Crystal; Symmetry; Case; measured; Theory; Remark; Result
Ge2ZrTiO6; Pmm2; -; -; DFT-PBE; doubtful; hole mass (harmonic mean over directions) 0.724 m_e
ZnSn2GeO4; Cm; -; -; DFT-PBE; doubtful; hole mass (harmonic mean over directions) 1.433 m_e
VTiO4; P2_1/m; -4.5% (100) biaxial strain, out-of-plane dimension fixed; -; PBE+U; doubtful; hole mass (harmonic mean over directions) 3.374 m_e
γ-P3N5; -; under biaxial strain of -1.2% in the (001) plane; -; rSCAN; -; "hole mass (harmonic mean over directions) 1.016 m_e; energy relative to the unstrained cell 5.507 meV/atom; mean in-plane stress, positive in tension -7.595 GPa"
AlGaCu2O4; Pnnm; -; -; DFT-PBEsol; doubtful; hole mass (harmonic mean over directions) 3.993 m_e
Ga2LuAlO6; R3; -; -; DFT-PBE; -; hole mass (harmonic mean over directions) 2.134 m_e
AgBr; Cmcm; lattice parameters set to InBr values; "unstrained AgBr (Fm-3m): hole mass = 1.71 m_e (single crystal, polaron mass; one of two values from band anisotropy, cyclotron resonance)"; GLLB-SC; doubtful; hole mass (harmonic mean over directions) 1.559 m_e
HfAl2PbO6; R32; -; -; DFT (LDA); -; hole mass (harmonic mean over directions) 1.317 m_e
ordered Sn0.1Si0.4Ge0.5; I-4m2; under biaxial strain of +1.5% in the (001) plane; -; GFN1-xTB (tight binding); doubtful: the gap is so narrow that the bands may be inverted; hole mass (harmonic mean over directions) 0.138 m_e
GeTiO3; R-3; -3% biaxial strain in the (0001) plane; -; MS2; -; hole mass (harmonic mean over directions) 0.561 m_e
PbK4Te3; I4/mcm; -; -; DFT (LDA); -; hole mass (harmonic mean over directions) 0.147 m_e
ordered Cd0.875Zn0.125S; P3m1; under biaxial strain of -0.8% in the (11-20) plane; -; DFT-PBEsol; -; "hole mass (harmonic mean over directions) 0.344 m_e; energy relative to the unstrained cell 0.922 meV/atom; mean in-plane stress, positive in tension -0.677 GPa"
ordered InSe0.5S0.5; P-6m2; -; -; PBEsol+D3; -; hole mass (harmonic mean over directions) 0.132 m_e
ZnCd2MgS4; Cm; lattice parameters set to MgCd2ZnSe4 values; -; TPSS; -; hole mass (harmonic mean over directions) 0.432 m_e
ZnCdMgTe3; P3m1; +1% (0001) biaxial strain, out-of-plane dimension fixed; -; DFT-PBE; -; "hole mass (harmonic mean over directions) 0.222 m_e; energy relative to the unstrained cell 1.714 meV/atom; mean in-plane stress, positive in tension 0.807 GPa"
AlSi2TaO8; I-4m2; -; -; DFT (LDA); -; hole mass (harmonic mean over directions) 1.862 m_e
TiSiC2; P3m1; under biaxial strain of +1.2% in the (0001) plane; -; DFT-PBE; -; "hole mass (harmonic mean over directions) 0.386 m_e; energy relative to the unstrained cell 3.106 meV/atom; mean in-plane stress, positive in tension 3.542 GPa"
beta-quartz SiO2; -; under biaxial strain of +1% in the (11-20) plane; -; PBE+D3(BJ); doubtful; hole mass (harmonic mean over directions) 2.725 m_e
AuNaO2; P-1; lattice parameters set to NaMnO2 values; -; DFT (r2SCAN); -; hole mass (harmonic mean over directions) 2.134 m_e
HgAgAsS3; Cc; -; -; DFT-PBE; -; hole mass (harmonic mean over directions) 0.973 m_e
Zr2TiHfO8; P-42m; uniaxial [001] strain of -1.5%; -; DFT-PBE; doubtful; hole mass (harmonic mean over directions) 2.371 m_e
CsAu3SbCl; P3m1; -; -; DFT-PBE; -; hole mass (harmonic mean over directions) 0.322 m_e
AlGa2InSb4; Pmm2; -; -; DFT (r2SCAN); -; hole mass (harmonic mean over directions) 0.092 m_e
Zn2HgCdSe4; P3m1; lattice parameters set to CdHgZn2S4 values; -; DFT (LDA); -; hole mass (harmonic mean over directions) 0.162 m_e